Simulation summary

With r2SCAN+rVV10 shifted to the HSE06 gap, we obtain for Ho2(CO3)(OH)4 (space group P21/c, No. 14) a principal refractive index at 589 nm (axis inclined 3° to c) of 1.65, a real part of the refractive index for E ∥ b at 589 nm of 1.72 and a refractive index at 589 nm nearly normal to the bc plane of 1.74. With r²SCAN, we obtain for AlPd6Sn (space group P4/mmm, No. 123) a Drude plasma frequency of 4.03 eV, a root mean square (RMS) electron velocity on the Fermi surface of 3.80 ×10⁵ m/s, a product of electrical resistivity ρ and carrier mean free path λ of 13.2 ×10⁻¹⁶ Ω m², a lowest free-carrier plasma energy of 3.99 eV, a ħω_p (max) of 4.12 eV and a figure of merit ρλ along the optimal transport axis of 12.2 ×10⁻¹⁶ Ω m². Calculations on BaSrAl4 (space group Imm2) with r²SCAN yield an absolute value of the nuclear quadrupole coupling constant of strontium of 28.2 MHz and a max. NQR freq. (Sr) of 4.64 MHz. With r²SCAN, we obtain for YRuSi2 (space group Pnma) a density of states at the Fermi level of 0.42 per eV per atom. With r²SCAN, we obtain for AcBrN2Pu (space group P21/m, No. 11) a mean atoms-in-molecules (AIM) basin volume for Ac of 25.3 Å^3, a mean atoms-in-molecules (AIM) basin volume for Pu of 21.6 Å^3, a mean atoms-in-molecules (AIM) basin volume for N of 16.6 Å^3 and a mean atoms-in-molecules (AIM) basin volume for Br of 41.9 Å^3. Calculations on CoPdPtV (space group I-4m2, No. 119) with r²SCAN yield a DOS at E_F with SOC of 0.51 per eV per atom. Calculations on Fe2MoSi (space group P4/mmm, No. 123) with r²SCAN yield a CIELAB lightness of 80, a CIE a* of -1, a yellowness (b*) of 5 and a C* value in CIELAB color space of 5. Calculations on PPd2Te2 (space group P63/mmc, No. 194) with r2SCAN+rVV10 yield an optical reflectivity R at 450 nm of 62 %, an optical reflectivity R at 550 nm of 70 %, an optical reflectivity R at 633 nm of 66 % and an optical reflectivity R at 650 nm of 66 %.